A (100) slab of tetragonal HfCo₂Al₅ (space group I4/mmm) (film 9.8 angstroms in thickness) was studied in PET-OMat-S (machine-learned potential), where its specific surface energy equals 1.91 J/m2.